First-principles data

compound & symmetry & system & theory & remark & average DOS within approximately ±0.4 eV of the Fermi level [states/eV per atom] \\
\hline
HfZrTi2Si4 & Pm & - & PBE & - & 0.374 \\
WNb$_{3}$S$_{7}$Se & P3m1, trigonal & - & PBE+D3(BJ) & doubtful & 0.531 \\
NbVN2 & Pmm2 & Sb substituting for Nb, 12.5% Sb & r2SCAN & doubtful: the average over energy may be far from the value at the Fermi level itself, and can even change the other way & 0.140 \\
Hf2Ga & I4/mcm & - & PBE & - & 0.929 \\
Si$_{3}$C & P3m1, trigonal & $\mathrm{P_{C}}$, 25% P-doped & r2SCAN & - & 0.148 \\
YNiAl & P-62m & - & r2SCAN & - & 0.694 \\
A15 Cr$_{3}$Ge & - & substitutional vanadium on the Cr site, 8.33% V-doped & PBEsol & - & 0.713 \\
Ru$_{2}$PS$_{2}$Br & P2$_{1}$, monoclinic & - & PBEsol & doubtful & 0.205 \\